First-principles data

Within DFT-PBE, calcite-type InBO3 (under biaxial strain of -1.5% in the (0001) plane, other dimensions fixed) is found to have a strain energy of 6.625 meV per atom and a mean in-plane stress σ∥ (positive = tensile) of -6.589 GPa.
Within PBE+D3(BJ), berndtite (SnS2) (space group P-3m1, no. 164) ((0001) in-plane biaxial strain of +1.6%) is found to have a strain energy of 4.935 meV per atom and a mean in-plane stress σ∥ (positive = tensile) of 2.197 GPa.
Within PET-OMat-S (machine-learned potential), monoclinic TaVO5 (space group P21/m, no. 11) (under biaxial strain of +3% in the (010) plane, other dimensions fixed) is found to have a strain energy of 20.92 meV per atom and a mean in-plane stress σ∥ (positive = tensile) of 7.526 GPa.
Within PET-OMat-S (machine-learned potential), FeSi-type MnSi ((111) in-plane biaxial strain of +2%) is found to have a strain energy of 9.936 meV per atom and a mean in-plane stress σ∥ (positive = tensile) of 6.585 GPa.